Simulation summary

| Compound | Symmetry | System | Functional | LDA energy relative to the mixture of competing phases [meV atom⁻¹] |
|---|---|---|---|---|
| InZrS2 | R3m | compare: mixture | LDA against the same mixture | 32 |
| Mo6IrSi | Pm-3 | compare: mixture | LDA against the same mixture | 28 |
| orthorhombic Mg3Cu2Sn3 | Imm2, #44 | compare: mixture | LDA against the same mixture | 61 |
| BiSn2Te2 | R3m | compare: mixture | LDA against the same mixture | 123 |
| orthorhombic Mo2BC | Cmcm, #63 | compare: mixture | LDA against the same mixture | 51 |
| rhombohedral KBrO3 | R3m, #160 | compare: mixture | LDA against the same mixture | -3 |
| NiAs-type IrSb | - | compare: mixture | LDA against the same mixture | 112 |
| orthorhombic AlGeO(BO3) | Pnma, #62 | compare: mixture | LDA against the same mixture | 10 |
| tetragonal CaAu2Ge2 | I4/mmm, #139 | compare: mixture | LDA against the same mixture | 6 |